First-principles data

Calculations on randomly located oxygen interstitial defects (O_i) in intermetallic RuAl (Pm3̄m) (2.8 per 100 lattice sites) with PBEsol yield a crystal density of 7.98 g cm⁻³ and a volumetric strain with respect to the ideal crystal with an equal number of sites (error bar of at least 0.5 percentage points) of 1.8 %.

Calculations on wurtzite Al₀.₇₅Sc₀.₂₅N with 12.5% Gd on the cation sublattice (stress-free, one quasi-random Al30Sc12Gd6N48 cell) with r2SCAN+rVV10 yield a crystal density of 4.241 g cm⁻³, an effective polar-mode frequency perpendicular to the c-axis of 569 1/cm and an effective polar phonon frequency along the c axis of 453 1/cm.

Calculations on tetragonal (P42/nmc) HfO2 with Ca on 6.25% of the cation sites and compensating vacancies on 3.12% of the O sites (clamped to the polar phase's (111) plane at -2% biaxial strain, in its own lowest orientation, one quasi-random Hf30Ca2O62 cell) with r2SCAN+rVV10 (remark: the tetragonal cell is distorted, and is tetragonal only on average) yield a crystal density of 10.118 g cm⁻³ and an effective phonon frequency of the polar modes of 294 1/cm.

With r2SCAN+rVV10, we obtain for monoclinic (P21/c) HfO2 with Ti on 6.25% of the cation sites (clamped to the polar phase's (111) plane at +2% biaxial strain, in its own lowest orientation, one quasi-random Hf30Ti2O64 cell) a crystal density of 10.227 g cm⁻³ and an effective phonon frequency of the polar modes of 333 1/cm.

Calculations on wurtzite AlN with 33.3% Sc on the cation sublattice ((0001) film at 0% biaxial strain, one quasi-random Al32Sc16N48 cell) with r2SCAN+rVV10 yield a crystal density of 3.390 g cm⁻³, an effective polar-mode frequency perpendicular to the c-axis of 614 1/cm and an effective polar phonon frequency along the c axis of 494 1/cm.

Calculations on ZrO₂ (polar orthorhombic Pca2₁) doped with La on 6.25% of the cation sublattice and charge-balanced by vacancies on 1.56% of O sites ((111) film at -2% biaxial strain, one quasi-random Zr30La2O63 cell) with r2SCAN+rVV10 yield a crystal density of 6.144 g cm⁻³ and an effective phonon frequency of the polar modes of 294 1/cm.

Calculations on monoclinic (P21/c) Hf0.5Zr0.5O2 with Y on 6.25% of the cation sites and Ta on 6.25% of the cation sites (clamped to the polar phase's (001) plane at -2% biaxial strain, in its own lowest orientation, one quasi-random Hf14Zr14Y2Ta2O64 cell) with r2SCAN+rVV10 yield a crystal density of 8.199 g cm⁻³ and an effective phonon frequency of the polar modes of 361 1/cm.

With r2SCAN+rVV10, we obtain for Hf₀.₇₅Zr₀.₂₅O₂ (polar orthorhombic Pca2₁) doped with La on 12.5% of the cation sublattice and charge-balanced by vacancies on 3.12% of O sites (stress-free, one quasi-random Hf21Zr7La4O62 cell) a crystal density of 8.879 g cm⁻³ and an effective phonon frequency of the polar modes of 274 1/cm.

With rev-vdW-DF2, we obtain for solid Co(C6H12N3S2)3 (C6H12N3S2 has SMILES CN(C)C(=S)N=C([S-])N(C)C) (molecular crystal, space group Pca21, 4 formula units per primitive cell) a calculated density of 1.531 g cm⁻³, a min(a, b, c) of 13.473 Å, a median(a, b, c) of 13.802 Å, a lattice constant along the longest cell axis of 14.695 Å and a lowest optical phonon frequency at Γ of 9 1/cm.

With r2SCAN+rVV10, we obtain for tetragonal ZrO₂ in P42/nmc with Ge on 12.5% of cation sites, dopants filling adjacent cation planes in sequence, normal to c of the polar phase (stress-free, Zr28Ge4O64 cell) a crystal density of 6.051 g cm⁻³ and an effective phonon frequency of the polar modes of 248 1/cm.

Calculations on Hf₀.₅Zr₀.₅O₂ with the monoclinic P21/c structure, La acceptors on 6.25% of the cation sublattice, O-site vacancies (1.56%) providing charge compensation (stress-free, one quasi-random Hf15Zr15La2O63 cell) with r2SCAN+rVV10 yield a crystal density of 7.874 g cm⁻³ and an effective phonon frequency of the polar modes of 333 1/cm.

Calculations on polar orthorhombic (Pca21) HfO2 with uncompensated vacancies on 4.69% of the O sites (stress-free, Hf32O61 cell) with r2SCAN+rVV10 yield a crystal density of 10.559 g cm⁻³ and an effective phonon frequency of the polar modes of 317 1/cm.

Calculations on Hf₀.₅Zr₀.₅O₂ with the monoclinic P21/c structure, Ca acceptors on 3.12% of the cation sublattice, O-site vacancies (1.56%) providing charge compensation (clamped to the polar phase's (111) plane at +2% biaxial strain, in its own lowest orientation, one quasi-random Zr16Hf15CaO63 cell) with r2SCAN+rVV10 yield a crystal density of 7.977 g cm⁻³ and an effective phonon frequency of the polar modes of 338 1/cm.

Calculations on monoclinic (P21/c) HfO2 with Ge on 25% of the cation sites (stress-free, one quasi-random Hf24Ge8O64 cell) with r2SCAN+rVV10 (remark: the monoclinic phase is strongly distorted) yield a crystal density of 9.238 g cm⁻³ and an effective phonon frequency of the polar modes of 305 1/cm.

With r2SCAN+rVV10, we obtain for Mg-Ta co-doped wurtzite AlN with 16.7% Mg and 8.33% Ta on the cation sites ((0001) film at -3% biaxial strain, one quasi-random Al36Mg8Ta4N48 cell) a crystal density of 4.191 g cm⁻³, an effective polar-mode frequency perpendicular to the c-axis of 671 1/cm and an effective polar phonon frequency along the c axis of 616 1/cm.

Calculations on scandium and tantalum co-doped tetragonal-phase ZrO₂ (P42/nmc), at 6.25% and 6.25% of cation sites, respectively (stress-free, one quasi-random Zr28Sc2Ta2O64 cell) with r2SCAN+rVV10 yield a crystal density of 6.254 g cm⁻³ and an effective phonon frequency of the polar modes of 200 1/cm.

Calculations on HfO₂ with the monoclinic P21/c structure, Y acceptors on 12.5% of the cation sublattice, O-site vacancies (3.12%) providing charge compensation (clamped to the polar phase's (001) plane at 0% biaxial strain, in its own lowest orientation, one quasi-random Hf28Y4O62 cell) with r2SCAN+rVV10 yield a crystal density of 9.484 g cm⁻³ and an effective phonon frequency of the polar modes of 339 1/cm.

Calculations on Hf₀.₅Zr₀.₅O₂ (polar orthorhombic Pca2₁) doped with Lu on 6.25% of the cation sublattice and charge-balanced by vacancies on 1.56% of O sites ((111) film at -2% biaxial strain, one quasi-random Hf15Zr15Lu2O63 cell) with r2SCAN+rVV10 yield a crystal density of 8.493 g cm⁻³ and an effective phonon frequency of the polar modes of 317 1/cm.

Calculations on Mg-Hf co-doped wurtzite AlN with 16.7% Mg and 16.7% Hf on the cation sites ((0001) film at -1% biaxial strain, one quasi-random Al32Mg8Hf8N48 cell) with r2SCAN+rVV10 yield a crystal density of 4.837 g cm⁻³, an effective polar-mode frequency perpendicular to the c-axis of 620 1/cm and an effective polar phonon frequency along the c axis of 522 1/cm.

With r2SCAN+rVV10, we obtain for monoclinic (P21/c) ZrO2 with Gd on 6.25% of the cation sites and compensating vacancies on 1.56% of the O sites (clamped to the polar phase's (001) plane at -1% biaxial strain, in its own lowest orientation, one quasi-random Zr30Gd2O63 cell) a crystal density of 6.029 g cm⁻³ and an effective phonon frequency of the polar modes of 355 1/cm.

With r2SCAN+rVV10, we obtain for polar orthorhombic (Pca21) HfO2 with N on 3.12% of the anion sites and F on 3.12% of the anion sites (stress-free, Hf32O60N2F2 cell) a crystal density of 10.512 g cm⁻³ and an effective phonon frequency of the polar modes of 313 1/cm.

With r2SCAN+rVV10, we obtain for phosphorus-substituted Al₀.₇₅Sc₀.₂₅N in the wurtzite structure at an anion-site concentration of 8.33% (stress-free, one quasi-random Al36Sc12P4N44 cell) a crystal density of 3.297 g cm⁻³, an effective polar-mode frequency perpendicular to the c-axis of 585 1/cm and an effective polar phonon frequency along the c axis of 467 1/cm.

With rev-vdW-DF2, we obtain for solid-state Os(C₅H₅)₂ (molecular crystal, space group Pnma, 4 formula units per primitive cell, hypothetical packing copied from the Ru analogue) a calculated density of 2.744 g cm⁻³, a min(a, b, c) of 6.948 Å, a median(a, b, c) of 8.722 Å, a lattice constant along the longest cell axis of 12.801 Å and a lowest optical phonon frequency at Γ of 22 1/cm.

Calculations on Hf₀.₅Zr₀.₅O₂ in the tetragonal P42/nmc phase with 18.8% cerium substitution on the cation sublattice (stress-free, one quasi-random Hf13Zr13Ce6O64 cell) with r2SCAN+rVV10 (remark: the tetragonal cell is distorted, and is tetragonal only on average) yield a crystal density of 8.022 g cm⁻³ and an effective phonon frequency of the polar modes of 248 1/cm.

Calculations on Hf₀.₅Zr₀.₅O₂ (polar orthorhombic Pca2₁) doped with Ba on 3.12% of the cation sublattice and charge-balanced by vacancies on 1.56% of O sites ((111) film at +1% biaxial strain, one quasi-random Zr16Hf15BaO63 cell) with r2SCAN+rVV10 yield a crystal density of 8.013 g cm⁻³ and an effective phonon frequency of the polar modes of 293 1/cm.

Calculations on t-Hf₀.₅Zr₀.₅O₂ (P42/nmc) (clamped to the polar phase's (011) plane at -1% biaxial strain, in its own lowest orientation, one quasi-random Hf16Zr16O64 cell) with r2SCAN+rVV10 yield a crystal density of 8.357 g cm⁻³ and an effective phonon frequency of the polar modes of 154 1/cm.

With r2SCAN+rVV10, we obtain for ZrO₂ (polar orthorhombic Pca2₁) doped with Al on 6.25% of the cation sublattice and charge-balanced by vacancies on 1.56% of O sites ((001) film at -3% biaxial strain, one quasi-random Zr30Al2O63 cell) a crystal density of 6.119 g cm⁻³ and an effective phonon frequency of the polar modes of 307 1/cm.

Calculations on polar orthorhombic HfO₂ with both Si substitution (6.25% of cation sites) and uncompensated O-site vacancies (3.12% of O sites) (stress-free, one quasi-random Hf30Si2O62 cell) with r2SCAN+rVV10 yield a crystal density of 10.229 g cm⁻³ and an effective phonon frequency of the polar modes of 308 1/cm.

Calculations on polar orthorhombic (Pca21) HfO2 with Gd on 6.25% of the cation sites and compensating vacancies on 1.56% of the O sites ((001) film at -2% biaxial strain, one quasi-random Hf30Gd2O63 cell) with r2SCAN+rVV10 yield a crystal density of 10.605 g cm⁻³ and an effective phonon frequency of the polar modes of 320 1/cm.

With r2SCAN+rVV10, we obtain for monoclinic (P21/c) Hf₀.₅Zr₀.₅O₂ where La and Ga occupy 3.12% and 3.12% of the cation sites and compensating vacancies occupy 1.56% of the O sites (stress-free, one quasi-random Hf15Zr15LaGaO63 cell) a crystal density of 7.841 g cm⁻³ and an effective phonon frequency of the polar modes of 335 1/cm.

With rev-vdW-DF2, we obtain for solid Zr(C5H4tBu)2Cl2 (molecular crystal, space group P21, 2 formula units per primitive cell, hypothetical packing copied from the Ti analogue) a calculated density of 1.506 g cm⁻³ and a unique-axis lattice constant of 12.834 Å.

With r2SCAN+rVV10, we obtain for tetragonal (P42/nmc) HfO2 with Sc on 3.12% of the cation sites and F on 1.56% of the anion sites (stress-free, one quasi-random Hf31ScO63F cell) a crystal density of 10.390 g cm⁻³ and an effective phonon frequency of the polar modes of 129 1/cm.